Computed values

Crystal	Space group	Case	Theory	Result
FeSnO2F2	I41md	-	r2SCAN+U	heat of formation -2.18 eV per atom
Rb₉Ni₈O₁₇	No. 44	compare: mixture	DFT-PBEsol	GGA-PBEsol bandgap Eg 0.00 eV
cobalt monochloride	No. 194	-	r2SCAN+rVV10	net magnetic moment μ 0.00 Bohr magnetons per atom
LiNiRuO4	P2/c	-	r2SCAN+U	heat of formation -1.39 eV per atom